Computed values

[DFT-HSE06] In7Sn2 [P-31m], neutral indium self-interstitial (In_i), 27-atom host supercell, In-rich regime (remark: doubtful: it includes the strain energy of another functional's geometry): E_form = 1.68 eV
[DFT-PBEsol] Ga3PAs2 [C2221], neutral arsenic-on-gallium antisite defect (AsGa) (next to 2 As and 2 P), vs. pure elements, 24 atoms/cell: E_form = 2.21 eV